DFT results

When Hg3UF6 (P-31m, #162) is calculated with r²SCAN+rVV10, the E_form is -2.58 eV atom⁻¹.